DFT results

DFT-PBE run on Laves phase KBi₂ (remark: doubtful) finished: formation energy = -0.3 eV/atom